First-principles data

Task: estimate the PET-MAD corrected by r2SCAN result for the thallium protactinium tungsten oxide TlPaWO6 [Ima2] (temperature: 1200).
Answer: mean linear thermal expansion from 300 K to 1200 K in dynamics under a potential corrected by DFT 7.4 10⁻⁶/K and size of the mean linear thermal expansion from 300 to 1200 K 7.4 10⁻⁶/K

Q: What does PET-MAD corrected by r2SCAN give for LaReO4(SO4) [I-4m2] (temperature: 1200)?
A: The mean linear thermal expansion from 300 K to 1200 K in dynamics under a potential corrected by DFT is 0.3 10⁻⁶/K and the size of the mean linear thermal expansion from 300 to 1200 K is 0.3 10⁻⁶/K.

Q: What does PET-MAD corrected by r2SCAN give for Ruddlesden–Popper Li2La2Ti3O10?
A: The mean linear thermal expansion from 300 K to 1200 K in dynamics under a potential corrected by DFT is 14.9 10⁻⁶/K and the size of the mean linear thermal expansion from 300 to 1200 K is 14.9 10⁻⁶/K.

Q: What does PET-MAD corrected by r2SCAN give for LiAlSi2O6 [P2_12_12] (temperature: 1200)?
A: The mean linear thermal expansion from 300 K to 1200 K in dynamics under a potential corrected by DFT is 1.4 10⁻⁶/K, the largest less least expansion among the cell's axes, from 300 K to 1200 K, in dynamics under a potential corrected by DFT is 10.0 10⁻⁶/K and the size of the mean linear thermal expansion from 300 to 1200 K is 1.4 10⁻⁶/K.